r2SCAN ΔSCF on r2SCAN+rVV10 geometries run on hydroxylated (0001) surface of α-Al2O3 with a bridging OH density of 15.3 nm⁻², O atom (in CH3AlClO3; bonded to 2 O; accepting an H bond from O) of the adsorbed product of the step O-AlMeCl* + O3 → O-AlCl(OOOMe)* (earlier: AlMe2Cl monomer binds at O-H and loses Me as CH4), coverage 0.73 per nm² (remark: its lab check passed, but had no case like this; the product may have lower forms) finished: initial-state contribution to the substrate-referenced oxygen 1s binding-energy shift = 4.43 eV
r2SCAN ΔSCF on r2SCAN+rVV10 geometries run on α-cristobalite SiO2(101) slab with single (Q3) silanols at a coverage of 4.9 nm⁻², O atom (in ClCrO2; bonded to Cr; accepting an H bond from O; one of 2 alike) of the adsorbed product of the step O-H* + CrO2Cl2 → O-CrO2Cl* + HCl, coverage 0.61 per nm² (remark: not checked against measurements; the product may have lower forms) finished: initial-state contribution to the O 1s core-level shift relative to O bonded to Cr in gas-phase CrO2Cl2 = -0.02 eV